First-principles data

Within LDA, BaZnSiGe2 [I4mm] is found to have a density of states within about 0.2 eV of the Fermi energy of 0.282 states/eV per atom.